{"formula": "Cd3ZnTe4", "sg": "I-42m", "case": "Zn vacancy (V_Zn)", "xc": "DFT-HSE06", "remark": "further charges may be stable", "transition level ε(2+/0) measured from the VBM [eV]": 0.10}
{"formula": "C32H36Br2N4", "sg": "P-1", "xc": "r2SCAN+rVV10 shifted to the HSE06 gap", "589 nm refractive index": 1.85}
{"formula": "manganese(II,III) oxide", "sg": "I4_1/amd", "measured": "Curie-Weiss temperature = -230 K (tetragonal spinel, from susceptibility at 80-340 K, magnetic susceptibility)", "xc": "DFT-r2SCAN", "asymptotic Curie temperature [K]": -397}
{"formula": "GaPSe3S", "sg": "P1", "xc": "r2SCAN+rVV10", "√⟨u²⟩ per Cartesian component for Ga at 0 K [Å]": 0.045, "√⟨u²⟩ per Cartesian component for P at 0 K [Å]": 0.047, "√⟨u²⟩ per Cartesian component for Se at 0 K [Å]": 0.047, "√⟨u²⟩ per Cartesian component for S at 0 K [Å]": 0.056}
{"formula": "Mn4CoPt15", "sg": "P4/mmm", "xc": "r2SCAN+SOC", "m_L(Co) with spins along the c direction [μ_B]": 0.064, "orbital moment per Co atom (M ∥ a) [μ_B]": 0.070}
{"formula": "Pd3Pt2Ga2", "sg": "C2/m", "xc": "DFT-r2SCAN", "platinum electric field gradient (V_zz) [×10²¹ V/m²]": 11.3, "platinum electric field gradient (EFG) asymmetry parameter": 0.14}
{"formula": "AgHg2InS4", "sg": "Cm", "xc": "GW (G₀W₀@HSE06)", "calculated E_g (direct) [eV]": 1.06}
{"formula": "SrIrIn4", "sg": "Pmma", "xc": "r2SCAN+SOC", "remark": "The undoped crystal's own electrons and holes change the coefficient by 10 μV/K or more up to 10²¹ per cm³ at 300 K, up to 10²¹ at 600 K and up to 10²¹ at 900 K, and the second set's often at heavier doping and lower temperature too. Those values hang on the overlap, and on giving electrons and holes the same relaxation time", "Seebeck coefficient S of the undoped material at 300 K [μV/K]": 2, "Seebeck coefficient S of the undoped material at 600 K [μV/K]": 5, "Seebeck coefficient S of the undoped material at 900 K [μV/K]": 7}
{"formula": "Co4RhIr", "sg": "Immm", "xc": "DFT-r2SCAN", "iridium electric field gradient (V_zz) [×10²¹ V/m²]": -4.21, "iridium electric field gradient (EFG) asymmetry parameter": 0.09, "Ir NQCC (absolute value) [MHz]": 83.0, "max. NQR freq. (Ir) [MHz]": 41.6}
{"formula": "double perovskite BaLaMn2O6", "measured": "Curie temperature = 330 K (A-site ordered perovskite, tetragonal)", "xc": "DFT-r2SCAN", "magnetic ordering (Curie) temperature [K]": 337, "T_ord (mean field) [K]": 400, "asymptotic Curie temperature [K]": 400, "energy width of the spin-wave spectrum [meV]": 96, "spin wave stiffness parameter D_sw [meV Å²]": 353, "exchange stiffness parameter [pJ/m]": 8.3}
{"formula": "barium tellurite", "sg": "P2_1/m", "case": "Te-site Sb (Sb_Te), in the growth regime where the defect forms most readily", "xc": "r2SCAN with HSE06 band edges", "remark": "further charges may be stable", "defect formation energy of the +1 charge state for E_F at the valence band edge [eV]": -0.23}
{"formula": "AgBi2RhO6", "sg": "R3", "xc": "DFT-r2SCAN", "rms vibrational amplitude of silver in the c direction at 298 K [Å]": 0.170, "rms displacement of Ag perpendicular to c at 298 K [Å]": 0.108, "rms vibrational amplitude of bismuth in the c direction at 298 K [Å]": 0.088, "rms displacement of Bi perpendicular to c at 298 K [Å]": 0.077, "rms vibrational amplitude of rhodium in the c direction at 298 K [Å]": 0.081, "rms displacement of Rh perpendicular to c at 298 K [Å]": 0.069}
{"formula": "Rb4Ce3PuTe8", "sg": "R-3m", "xc": "r2SCAN+rVV10", "average Bader volume of Rb [Å³]": 30.1, "average Bader volume of Ce [Å³]": 23.1, "average Bader volume of Pu [Å³]": 23.9, "average Bader volume of Te [Å³]": 52.2}
{"formula": "CeClF2", "sg": "Cmcm", "xc": "r2SCAN+U shifted to the HSE06 gap", "direct absorption onset at α = 1 μm⁻¹ [eV]": 4.78, "calculated optical absorption onset relative to E_g [eV]": 0.05, "direct absorption onset at α = 10 μm⁻¹ [eV]": 7.51, "α at 589 nm (direct transitions only) [per μm]": 0.00, "ideal solar cell efficiency for a 0.5 μm thick absorber with direct absorption only [%]": 0.0}
{"formula": "CrFeRuAl", "sg": "Imm2", "xc": "r2SCAN+SOC", "MCA constant [MJ/m³]": 0.52, "magnetocrystalline energy [meV per magnetic atom]": 0.084}
{"formula": "cubic lithium iodide", "xc": "DFT-PBEsol", "highest Γ-point phonon frequency including LO-TO splitting [cm⁻¹]": 285, "wavenumber of the LO mode at the zone centre [cm⁻¹]": 285}